DFT results

According to DSH, Rb2CuAuC4 (P4/mmm) has a computed energy gap of 4.32 eV. At the DFT-PBEsol level, In5Al2N3P4 (R3m) (in the In5Al2N3As4 lattice) shows a computed energy gap of 0.00 eV. At the rev-vdW-DF2 level, HfZr2Se6 (P-31c) (under biaxial strain of +1% in the (0001) plane) shows a computed energy gap of 0.25 eV. At the WC level, Ni4Ag3 (I4/mmm) shows a computed energy gap of 0.00 eV. According to DFT (LDA), Ga3In3P2Sb4 (Cm) (under biaxial strain of +3% in the (001) plane) has a computed energy gap of 0.00 eV. According to OFR2, SrRhCuGe2 (I-4m2) has a computed energy gap of 0.00 eV. At the HSE03 level, SrLiSn (P-6m2) shows a computed energy gap of 0.00 eV. At the DFT-HSE06 level, KCrTeO6 (P312) (at 5 GPa) shows a computed energy gap of 2.41 eV. According to AM05, LiRu3C (Pm-3m) (in the LiFe3C lattice) has a computed energy gap of 0.00 eV. At the r2SCAN+rVV10 level, C2H7N3S2 (P-1) (under 2 GPa) shows a computed energy gap of 1.55 eV. According to DSH, ordered Cs0.5K0.5TiO6I (C2) has a computed energy gap of 5.73 eV. At the DFT-r2SCAN level, LiBa4Bi3O12 (Im-3m) (in the LiBa4Ta3O12 lattice) (remark: doubtful: two programs disagree under PBEsol) shows a computed energy gap of 1.28 eV. According to PBEsol+DMFT, RhPd4Zn5 (P4/mmm) (+2% [001] uniaxial strain) has a computed energy gap of 0.00 eV. At the DFT-r2SCAN level, Ti2MnIn (P4/mmm) (under 4 GPa) shows a computed energy gap of 0.00 eV. At the SCAN level, Zr2N2Te (P63/mmc) shows a computed energy gap of 0.00 eV. At the DFT-HSE06 level, Pb2ZnReO6 (I4/m) shows a computed energy gap of 0.00 eV. According to M06-SX, ScCuO3 (R-3c) has a computed energy gap of 0.00 eV. According to DFT-r2SCAN, CaNiSi3 (Cmmm) has a computed energy gap of 0.00 eV. At the DFT-HSE06 level, TiVRh (P2/c) (under 10 GPa) shows a computed energy gap of 0.00 eV. At the B3LYP level, Cd4ZnHgSe6 (P1) shows a computed energy gap of 1.54 eV. At the DFT-HSE06 level, Zn3Al3Si2TaO14 (P321) shows a computed energy gap of 5.08 eV. According to TPSS, B4PAsSb2 (Amm2) (under 1 GPa) has a computed energy gap of 0.63 eV. According to evGW@r2SCAN, Ba3In2As2P2 (Cm) (under biaxial strain of +1.5% in the (001) plane, other dimensions fixed) has a computed energy gap of 0.85 eV. According to DFT-HSE06, BeCu2SiTeSe3 (P1) (P1 order with 67% unlike pairs) has a computed energy gap of 1.89 eV.